First-principles data

Calculations on C16H22Cl2N2O6PdS2 (P-1) with r2SCAN+rVV10 yield a hole mass m<sub>h</sub> at 9° off the b-axis of 12 m₀ and a hole mass 10° off the bc-plane normal of 35 m₀.
With r2SCAN meta-GGA, we obtain for BiTa<sub>7</sub>O<sub>19</sub> (P6<sub>3</sub>22) a r2SCAN band gap before spin-orbit correction of 3.49 eV.
With r2SCAN meta-GGA, we obtain for beta-brass (CuZn) a Cu-3d N(E<sub>F</sub>) per eV per Cu atom of 0.067 and a Zn-3d N(E<sub>F</sub>) per eV per Zn atom of 0.006.
Calculations on Y<sub>7</sub>Co<sub>6</sub>Sn<sub>23</sub> (P-3m1) with r2SCAN meta-GGA yield a 4d-projected electron count per Y site in the occupied bands of 2.3, an yttrium 4d band centre (filled states only, Fermi level at zero) of -2.65 eV, a 3d-projected electron count per Co site in the occupied bands of 8.1, a cobalt 3d band centre (filled states only, Fermi level at zero) of -1.71 eV, a 5s-projected electron count per Sn site in the occupied bands of 1.5 and a tin 5s band centre (filled states only, Fermi level at zero) of -7.39 eV.
With r2SCAN meta-GGA, we obtain for BaIn3Sn (Cmcm) a reflectivity (450 nm) of 64 %, a reflectivity (550 nm) of 63 %, a reflectivity (633 nm) of 59 % and a reflectivity (650 nm) of 59 %.
Calculations on Sb2SeSI2 (Pm) with r2SCAN+rVV10 shifted to the HSE06 gap yield a long-wavelength index of refraction of 3.07, a clamped-ion dielectric permittivity ε(∞) of 9.44, an optical constant n at 589 nm of 3.75, a birefringence Δn at long wavelengths of 0.687, a birefringence at 589 nm of 1.214 and a lowest photon energy with direct absorption coefficient α<sub>dir</sub> ≥ 1 μm⁻¹ of 2.18 eV.
With r2SCAN+U, we obtain for CuFeCm2O6 (P21/c) a calculated minimum direct band gap of 0.90 eV and a calculated E<sub>g</sub>^SOC of 0.43 eV.
Calculations on K<sub>2</sub>BaInAs<sub>2</sub> (Pmc2<sub>1</sub>) with r2SCAN+rVV10 yield an imaginary dielectric function ε<sub>2</sub> (interband only) at 0.5 eV of 2.2, an imaginary dielectric function ε<sub>2</sub> (interband only) at 0.75 eV of 2.1, an imaginary dielectric function ε<sub>2</sub> (interband only) at 1 eV of 3.4, an imaginary dielectric function ε<sub>2</sub> (interband only) at 1.25 eV of 6.0, an imaginary dielectric function ε<sub>2</sub> (interband only) at 1.5 eV of 5.9 and an imaginary dielectric function ε<sub>2</sub> (interband only) at 2 eV of 6.0.